DFT results

Na on Si's site in alpha-Si3N4 (space group P31c) (on the 6c site with 4 N neighbours at a mean 1.74 Å) was studied in HSE (remark: this charge state isn't settled), where its distance between Na and its nearest neighbor N in the +1 charge state equals 2.30 angstrom and its distance of the Na atom from the lattice site, charge +1 equals 2.26 angstrom.